Computed values

- trigonal Al$_{3}$PAs$_{2}$ [P3m1], (11$\bar{2}$0) surface, 8.0 Å thick: PBE+D3(BJ) computed bandgap 1.23 eV